Calculated properties

## Tm-doped tetragonal (P42/nmc) Hf0.5Zr0.5O2 with Tm on 6.25% of cation sites and compensating vacancies on 1.56% of O sites, no applied stress, one SQS realization with cell contents Hf15Zr15Tm2O63
HSE06 on r2SCAN+rVV10 geometries results
remark: the same calculation in r2SCAN+rVV10 missed its lab check
energy relative to the polar Pca21 phase: 23.8 meV per formula unit

## hafnon (hafnium silicate), Fe_Hf, charge -1, spin 5/2, about D2d symmetry, nucleus: O with 1 Si at 1.62 Å, 1 Fe at 2.07 Å and 1 Hf at 2.23 Å, 2.07 Å from the atom with the most spin, mean of 4 alike
r2SCAN on HSE06 geometries results
remark: the sign means little, as η is near 1
quadrupole coupling eQVzz/h of ¹⁷O: 3.00 MHz

## tetragonal ordered AlSb0.5As0.5 in P-4m2, Sn_As, chemically ordered alloy, growth conditions giving the lowest formation energy, Δμ(Sn) = 0 eV, Δμ(As) = -1.22 eV with respect to elemental Sn and As
r2SCAN+rVV10 with HSE06 band edges results
remark: not checked against measurements
formation energy with Fermi level at valence band top (charge 0): 1.10 eV
formation energy with Fermi level at valence band top (charge -1): 1.53 eV
formation energy with Fermi level in mid gap: 0.87 eV

## Si(110) surface with each topmost Si atom bonded to one H atom, etch step (*Si)SiH3 + *Si-H → *Si-*Si + SiH4(g) (SiH4 leaving, with a neighbour's H; once the site has reacted with 2 H2), 1.25 nm² supercell
rev-vdW-DF2//r2SCAN+rVV10 results
remark: r2SCAN+rVV10 missed its lab check on barriers; a higher saddle may lie on the way; the saddle covers only part of the step
activation barrier: 1.30 eV

## amorphous oxide of Ga and Zn in the atomic ratio 2:1, O atom (bonded to 3 Ga; to 3 Ga and 1 Zn without the defect; 3.49 Å from the defect) at an O vacancy (charge 0; the missing O was bonded to 3 Ga; nearest metals Ga at 1.6 Å, Ga at 1.7 Å, Zn at 3.4 Å, Zn at 3.4 Å and Ga at 3.5 Å)
r2SCAN results
remark: not checked against measurements; a learned potential made the glass; includes a lasting rearrangement of the glass; with the core hole its sign may differ
initial-state O 1s binding-energy shift (relative to its element's mean in the defect-free film): -0.53 eV
initial-state O 1s binding-energy shift (relative to the same atom without the defect): -0.03 eV

## protolytic elimination of HCl from Al(OH)Cl2 + H2O to form Al(OH)2Cl in the gas phase
collision-limit rate theory on ωB97M-V//ωB97X-D3(BJ) results
remark: this method missed its lab check on rates; no saddle was found, and the real rate may be far lower
log10 of an upper bound on the rate constant in cm³ molecule⁻¹ s⁻¹ (100 °C, high-pressure limit): -12.1
log10 of an upper bound on the rate constant in cm³ molecule⁻¹ s⁻¹ (200 °C, high-pressure limit): -11.5
log10 of an upper bound on the rate constant in cm³ molecule⁻¹ s⁻¹ (300 °C, high-pressure limit): -11.1
log10 of an upper bound on the rate constant in cm³ molecule⁻¹ s⁻¹ (400 °C, high-pressure limit): -10.8

## gaseous Si(CF3)Cl, name: chloro(trifluoromethyl)silicon
G0W0@ωB97X-D3(BJ)//ωB97X-D3(BJ) results
binding energy of occupied level 7 (counted from the highest, with levels of like energy grouped): 16.6 eV
binding energy of occupied level 8 (counted from the highest, with levels of like energy grouped): 16.8 eV
binding energy of occupied level 9 (counted from the highest, with levels of like energy grouped): 20.0 eV
binding energy of occupied level 10 (counted from the highest, with levels of like energy grouped): 20.0 eV

## cubic cobalt in Fm-3m, under uniaxial tension along [110], all other stress components relaxed
r2SCAN results
remark: past the first instability in PBEsol
true tensile stress (at 6.2% tensile strain): 10.8 GPa
true tensile stress (at 6.9% tensile strain): 10.9 GPa
true tensile stress (at 7.5% tensile strain): 10.8 GPa

## monoclinic zirconia, Vac_O–Y_Zr center, energetically preferred configuration in each charge state
r2SCAN results
remark: not checked against measurements
transition level above valence band (0/-1): 3.75 eV
pressure coefficient of the transition level's height above the valence band (0/-1): 5 meV/GPa
pressure coefficient of the transition level's depth below the conduction band (0/-1): -5 meV/GPa

## cubic platinum dialuminide in Fm-3m, migration of the oxygen interstitial, H2O/H2 atmosphere at 1 bar per gas, treated as a dilute solid solution with no compound precipitation
PBEsol + harmonic transition-state theory on rescaled r2SCAN geometries and vibrations results
remark: not checked against measurements; the lowest interstitial has a host atom off its site, which may take a high barrier to reach; in the undisturbed crystal it would dissolve less, bind to vacancies more strongly and perhaps move faster; reaching this path from the most stable site may cost more
log10 of the permeability in atoms/(m s) (100 °C): 6.2

## SiC in F-43m, in compression along [111], other stresses relaxed
r2SCAN results
transverse strain (along [1-10], at 12% compressive strain): 1.7 %
transverse strain (along [1-10], at 14% compressive strain): 2.1 %
transverse strain (along [1-10], at 16% compressive strain): 2.7 %
transverse strain (along [1-10], at 18% compressive strain): 3.3 %
transverse strain (along [1-10], at 20% compressive strain): 3.9 %
transverse strain (along [1-10], at 22% compressive strain): 4.6 %

## amorphous In-Ga oxide (In:Ga = 1:2), In atom (bonded to 6 O at 2.11 to 2.29 Å) (the higher in coupling of 2 such), defect-free, quenched sample 5
r2SCAN with semicore states results
remark: such values missed their lab check, which had only other elements; a learned potential made the glass
quadrupole coupling C_Q of ¹¹⁵In: 224 MHz

## adsorbed Ni monomer on Ru(0001) stretched biaxially by 3%
RPBE results
remark: the same calculation in r2SCAN+rVV10 missed its lab check on metal adatoms
adsorption energy from the free atom (negative if bound): -3.742 eV

## orthorhombic hafnium disilicide in Cmcm, free-standing [100] nanowire (d = 0.47 nm), 4-atom HfSi3 repeat unit
r2SCAN results
remark: this method missed its lab check on elements' work functions; magnetic here, unlike the bulk, perhaps spuriously
work function: 4.43 eV

## polar orthorhombic (Pca21) Hf0.75Zr0.25O2 with Gd on 12.5% of the cation sites and compensating vacancies on 3.12% of the O sites, no applied stress, one SQS realization with cell contents Hf21Zr7Gd4O62
r2SCAN+rVV10 results
volume per cation site: 34.23 Å³
mean polar displacement of the anions from their fluorite sites: 0.242 Å

## neutral aqueous hydrolysis of AlCl2(H2O)–PH2 (a cluster mimicking AlP) at the Al–P bond, hydrolytic cleavage in neat water with 3 additional explicit waters
LC-ωPBE-D3(BJ)/SMD//B3LYP-D4 results
remark: this method missed its lab check; the change with temperature is unreliable; the metal has fewer neighbors than in many solids, so may react far more easily than its film; the metal may hold too few waters; ωB97M-V's barriers on metals are below measured ones
log10 of the Eyring rate per bond in s⁻¹ (80 °C, in pure water): 8.5
log10 of the Eyring rate per bond in s⁻¹ (160 °C, in pure water): 8.0

## surface reaction CH2CH* → CH2C* + H* over θ-CuAl2(101) (Al/Cu termination)
r2SCAN+rVV10//rev-vdW-DF2 results
remark: not checked against measurements; the surface itself rearranges
reaction energy (each species adsorbed separately): 0.58 eV

## gaseous Si(nPr)F3, name: trifluoro(propyl)silane
binary-encounter-Bethe (BEB) theory on G0W0 levels//ωB97X-D3(BJ) results
remark: not checked against measurements
total electron-impact ionization cross section at 200 eV: 11.6 Å²
total electron-impact ionization cross section at 500 eV: 7.20 Å²
total electron-impact ionization cross section at 1000 eV: 4.46 Å²

## amorphous oxide of Ga and Zn in the atomic ratio 1:1, O atom (bonded to 2 Ga and 2 Zn; 2.48 Å from the defect) at an O vacancy (charge 0; the missing O was bonded to 2 Ga and 1 Zn; nearest metals Ga at 1.2 Å, Ga at 1.7 Å, Zn at 2.7 Å, Ga at 3.1 Å and Zn at 3.3 Å)
r2SCAN results
remark: such values missed their lab check; a learned potential made the glass
quadrupole coupling C_Q of ¹⁷O: -3.08 MHz
field-gradient asymmetry η: 0.49

## ZnTe in F-43m, Sn on Zn's site, net spin 1 μB at charge +1 and 0 μB at charge 0
HSE06 results
mass-weighted displacement ΔQ between the charge states (+1/0): 3.57 amu^½ Å
largest displacement of an atom between the charge states (+1/0): 0.14 Å

## interstitial O atom in the vicinity of the a-HfO2/a-InGaZnO4 interface, 1.1 Å into the amorphous HfO2 from interface 2, bonded to 1 Hf + 1 O + 1 Zn at charge +2, bonded to 3 Hf at charge -2
r2SCAN results
remark: one site in one model; one charge is only metastable; the same calculation in HSE06 missed its lab check
transition level above valence band of amorphous InGaZnO4 (0/-1): 1.82 eV

## cubic La2O3 in Ia-3, H on O's site
HSE06 results
remark: this charge state isn't settled
distance from the H atom to its nearest neighbour, La (charge +1): 2.53 Å
displacement of the H atom from the lattice site (charge +1): 0.05 Å
distance from the H atom to its nearest neighbour, La (charge 0): 2.43 Å
displacement of the H atom from the lattice site (charge 0): 0.14 Å
distance from the H atom to its nearest neighbour, La (charge -1): 2.44 Å
displacement of the H atom from the lattice site (charge -1): 0.22 Å

## amorphous SiO2 with 4.1 OH per nm², reaction O-H* + BCl3 → O-BCl2* + HCl (first ligand exchange), 1.45 nm² cell
RPBE//r2SCAN+rVV10 results
remark: r2SCAN+rVV10 missed its lab check on barriers; one patch of a glass that a learned potential made
reverse barrier (largest rise from a minimum to a saddle): 0.58 eV

## non-crystalline In–Ga–Zn oxide with [In]:[Ga]:[Zn] = 2:1:3, O atom (bonded to 1 In, 1 Ga and 2 Zn; to 1 In, 1 Ga and 1 Zn without the defect; 3.12 Å from the defect) at an O vacancy holding two H (charge +2; as one H on metal and a hydroxyl; the missing O was bonded to 1 Ga and 3 Zn; nearest metals Zn at 1.9 Å, Zn at 2.0 Å, Zn at 2.3 Å, Ga at 3.1 Å and Zn at 3.4 Å)
LAK on r2SCAN geometries results
remark: such values missed their lab check; a learned potential made the glass
quadrupole coupling C_Q of ¹⁷O: -3.51 MHz

## hydroxylated MgO(111) with 13.1 bridging OH groups per nm², band of the symmetric C-H stretch of CH3 bonded to N (one mode per cell) at the reacting site after the step O-H* + Hf(NMe2)4 → O-Hf(NMe2)3* + HNMe2, 0.9 nm² supercell
r2SCAN+rVV10 results
remark: such values missed their lab check in r2SCAN+rVV10; the product may have lower forms
harmonic wavenumber: 2906 cm-1
anharmonic wavenumber (Morse estimate): 2778 cm-1
harmonic wavenumber with D in place of H: 2090 cm-1

## non-crystalline In–Ga–Zn oxide with [In]:[Ga]:[Zn] = 2:1:1, O atom (bonded to 1 In and 2 Ga; 1.94 Å from the defect) at interstitial H (charge -1; as a hydroxyl; nearest metals Zn at 2.6 Å, Ga at 2.7 Å, In at 2.7 Å, In at 2.7 Å and Zn at 3.1 Å)
r2SCAN results
remark: not checked against measurements; a learned potential made the glass; it may ionize in a larger cell; metals trap two of the electrons, and in HSE06 such forms are almost never as stable as charge +1; without the cell's charged background, about 0.2 eV higher per unit of positive charge; with the core hole its sign may differ
initial-state O 1s binding-energy shift (relative to its element's mean in the defect-free film): 0.08 eV
initial-state O 1s binding-energy shift (relative to the same atom without the defect): 0.33 eV

## Nb/Mo(110), single adatom at a close-packed step
transition-state theory on RPBE with r2SCAN+rVV10's prefactor results
remark: the same calculation in r2SCAN+rVV10 missed its lab check on barriers
rate per path of hopping on the terrace (25 °C): 34000 s⁻¹
rate per path of hopping on the terrace (100 °C): 1.2e+06 s⁻¹
rate per path of hopping on the terrace (250 °C): 7.1e+07 s⁻¹
rate per path of hopping on the terrace (400 °C): 6.8e+08 s⁻¹

## cubic BN (F-43m) doped with C on 1.56% of the N sites (1.3×10²¹ cm⁻³), ordered neutral dopants, r2SCAN lattice parameters of the pristine host, site symmetry 3m, spin-orbit coupling neglected
TASK on r2SCAN geometries results
remark: not checked against measurements; another form is close in energy, and other methods may prefer it
shift of the valence band edge on doping (aligned at the host's cores): 0.111 eV
spectral weight kept by the valence band edge: 77 %
share of the valence band edge on C: 7.0 %
spin splitting of the valence band edge (minority minus majority): -0.092 eV
shift of the conduction band edge on doping (aligned at the host's cores): 0.041 eV
spectral weight kept by the conduction band edge: 100 %

## AlN(10-10) with OH and H coadsorbed on all surface Al and N sites, respectively (one per site), reaction O-H* + ZnEt2 → O-ZnEt* + C2H6 (first ligand exchange), 0.93 nm² surface cell
HSE06-D3(BJ)//r2SCAN+rVV10 results
remark: r2SCAN+rVV10 missed its lab check on barriers
activation barrier (from the adsorbed state): 0.75 eV
transition-state energy (relative to the separated reactants): -0.22 eV
reverse barrier (from the adsorbed products): 1.55 eV
overall barrier (largest rise from any state to a later one, desorption included): 0.75 eV

## the reaction RhH(CO)4* → Rh(CO)4* + H* on Rh(111) precovered with 6.0 CO per nm², 1.01 nm² cell
harmonic transition-state theory on rev-vdW-DF2 results
remark: this method missed its lab check on clean surfaces' barriers; the layer rearranges into a higher form than its reference, and a lower one may exist; any barrier to entering the layer is left out
log10 of the reaction probability per collision from the gas (300 °C, if the layer doesn't block it): 0.0

## fluorinated bixbyite In2O3(111), with 3.4 F per nm², ligand transfer F* + HBr → Br* + HF, which hands Br to a top In atom (originally bonded to 3 O and 3 F), 1.78 nm² cell
r2SCAN+rVV10 results
Br-In distance at the transition state (a bond that the reaction forms): 3.01 Å
H-F distance at the transition state (a bond that the reaction forms): 1.39 Å
H-Br distance at the transition state (a bond that the reaction breaks): 1.51 Å
F-In distance at the transition state (a bond that the reaction breaks, shortest of 3): 2.25 Å
F-In distance at the transition state (a bond that the reaction breaks, longest of 3): 2.88 Å
lower bound on the transition state's imaginary frequency: 95 cm-1

## gaseous Rh(thd)(CO)2, name: dicarbonyl(2,2,6,6-tetramethyl-3,5-heptanedionato)rhodium
binary-encounter-Bethe (BEB) theory on G0W0 levels//ωB97X-D3(BJ) results
remark: not checked against measurements
peak total electron-impact ionization cross section: 45.3 Å²
electron energy at the peak of the ionization cross section: 78 eV